First-principles data

formula & symmetry & case & functional & result \\
\hline
orthorhombic ordered Mg₀.₅Zn₁.₅LaGa₂ & C222, #21 & Si_{Ga} (site 2 of 3), 1 in 12 & PBEsol & energy of substitution 0.19 eV \\
orthorhombic Hf₅VAg₄ & Cmmm, #65 & - & r²SCAN & mass per unit volume 11.83 g/cc; ⟨dNN⟩ 2.901 Å; unit-cell edge length a 4.889 Å; cell parameter along the b axis 16.16 Å; unit-cell edge length c 4.886 Å; average distance d_avg from V to the 8 nearest atoms 2.988 Å \\